Simulation summary

According to DD-RSH-CAM, Cd-site Pt in cubic ordered Mg0.75Cd0.25Te (P-43m, no. 215) (ordered phase of the alloy) (remark: spin-orbit coupling matters here, and is left out; less sure for a partly filled d or f shell) has a donor level (+/0) above Ev of 0.75 eV, a donor level (+/0) below Ec of 2.61 eV, an acceptor level (0/-) above Ev of 1.81 eV, an acceptor level (0/-) below Ec of 1.54 eV, a double acceptor level (-/2-) above Ev of 2.85 eV and a double acceptor level (-/2-) below Ec of 0.51 eV.
At the DFT (r2SCAN) level, Zr on Si's site next to a vacancy of Si in alpha-quartz SiO2 (P3221) (in its lowest form at each charge) (remark: not checked against measurements) shows an acceptor level (0/-) above Ev of 1.59 eV.
According to hybrid DFT (HSE06), Ge-site Cr in tetragonal GeO2 (net magnetization 2 μB (q = 0), 3 μB (q = -1)) has an acceptor level (0/-) above Ev of 1.54 eV and an acceptor level (0/-) below Ec of 2.23 eV.
At the DD-r2SCAN level, O-site C in orthorhombic HfO2 (Pca2_1, no. 29) (on O bonded to 4 Hf at 2.18 Å on average, magnetization 1 μB per cell at charge +3 and 0 μB per cell at charge +2) (remark: it has rearranged away from the named sites) shows a triple donor level (3+/2+) above Ev of 3.39 eV and a triple donor level (3+/2+) below Ec of 3.48 eV.